Computed values

We ran WC on CuSrBaO2Se in I4/mmm, no. 139 and found that its mean density of states in a window of roughly ±0.4 eV centred on EF is 0.349 states/eV per atom. When Ni2TiMg in Fm-3m, no. 225 is calculated with PBEsol, the Debye temperature from elastic constants is 423.6 K. We ran HSE06 on TiHf2C3 in I4/mmm, no. 139 and found that its mean density of states in a window of roughly ±0.2 eV centred on EF is 0.086 states/eV per atom. We ran r2SCAN on CuV3 in Cmmm, no. 65 (remark: without LO-TO splitting) and found that its highest Γ-point phonon frequency is 278 cm⁻¹. When PdRu3Y4 in P4/mmm, no. 123 is calculated with PET-OMat-S (machine-learned potential), the Hill-averaged shear modulus GH is 39.31 GPa, the modulus of elasticity (Hill average) is 104.8 GPa, the C11 is 155.2 GPa, the C12 is 87.90 GPa, the C13 is 71.59 GPa and the C33 is 169.4 GPa. We ran r2SCAN on zinc-blende BN (+1% uniaxial strain along [001]) and found that its calculated bandgap energy is 4.89 eV. Measurements on unstrained BN (cubic, F-43m) find a band gap of 6.1 eV (single crystal, indirect, absorption onset, reflectance and transmittance). We ran PBEsol on MgPbSn4Se3S3 in P2/m and found that its average volume per atom is 24.6 Å³ per atom. We ran LDA on CrBaF6 in R-3m, no. 166 (+1% biaxial strain in the (0001) plane, other dimensions held) and found that its net magnetization is 0.25 μB per atom. We ran HSE06 on ScGdO3 in Pnma, no. 62 (+3% uniaxial strain along [100], other dimensions held) and found that its maximum atom-resolved spin moment is 6.935 μ_B, its E_strained − E_unstrained is 11.11 meV per atom and its uniaxial stress (tension positive) is 9.273 GPa. When ordered MgSe0.5S0.5 in P-4m2, no. 115 (2 + 2 superlattice) is calculated with LAK, the average volume per atom is 24.5 Å³ per atom. When Al2CuAuO4 in P-6m2, no. 187 is calculated with TASK, the average electron effective mass is 0.84 m_e. We ran vdW-DF2 on Mg4ZnCdS6 in C2/m and found that its calculated bandgap energy is 1.36 eV. When Mo2ZnMgN4 in P-3m1, no. 164 is calculated with r2SCAN, the average volume per atom is 9.9 Å³ per atom. We ran PBEsol on ScCaSe2 in P4/mmm, no. 123 (remark: without LO-TO splitting) and found that its highest Γ-point phonon frequency is 266 cm⁻¹. We ran rVV10 on La2IrNi in R3m (remark: doubtful) and found that its average electron speed at the Fermi level is 2.229 10⁵ m/s. We ran r2SCAN on Rh9V2Hf in P-3m1, no. 164 and found that its mean density of states in a window of roughly ±0.4 eV centred on EF is 0.672 states/eV per atom. We ran optB86b-vdW on AlCu2 in Cmc2_1, no. 36 and found that its mean density of states in a window of roughly ±0.2 eV centred on EF is 0.295 states/eV per atom. We ran r2SCAN on CuMo5 in P4/mmm, no. 123 and found that its crystal density is 10.02 g/cm^3, its average nearest-neighbor distance ⟨dNN⟩ is 2.678 angstrom, its unit cell dimension a is 3.196 angstrom, its cell parameter along the c axis is 8.813 angstrom and its mean distance d_avg of the 14 nearest atoms from the Mo site is 2.883 angstrom. We ran optB88-vdW on In3PAsN in Imm2, no. 44 and found that its calculated bandgap energy is 0.00 eV. When CdSiN2 in I-42d, no. 122 (-2.25% biaxial strain in the (001) plane, other dimensions held) is calculated with r2SCAN, the average nearest-neighbor distance ⟨dNN⟩ is 1.854 angstrom, the minimum first-shell distance around N is 1.725 angstrom and the distance from N to its farthest first-shell neighbor is 1.725 angstrom. When Rb2PdF3Br in Amm2 is calculated with GW (G₀W₀@r²SCAN), the calculated bandgap energy is 4.77 eV. When Al3Cu2PtRh2 in Cmm2, no. 35 is calculated with LDA, the mean density of states in a window of roughly ±0.2 eV centred on EF is 0.357 states/eV per atom. We ran PBEsol on Al2BiLaO6 in R3, no. 146 (+1% biaxial strain in the (0001) plane) and found that its lowest optical-branch frequency at the BZ center (negative for an imaginary mode) is 86.03 cm⁻¹, its relative permittivity εr (electronic contribution, averaged over directions) is 5.605, its polarization-averaged long-wavelength refractive index is 2.368 and its birefringence Δn (ne − no) is -0.035. We ran AM05 on Sc2Ti2O7 in C2/m and found that its calculated bandgap energy is 3.68 eV.